RuCp2 adsorbed on bare θ-TaN(0001), ending in Ta, 1.12 intact molecules per nm² by r²SCAN+rVV10 (remark: the program warned about an electronic state; partly dissociated, with a bond stretched by over 18%; the surface is metastable, as it has a lower form) -> d_min(H_ads-Ta_surf) 2.24 Å, maximum change in Ru–C bond length upon adsorption 2.373 Å, largest change in C-C bond length on adsorption 0.141 Å, maximum change in C–H bond length upon adsorption 0.042 Å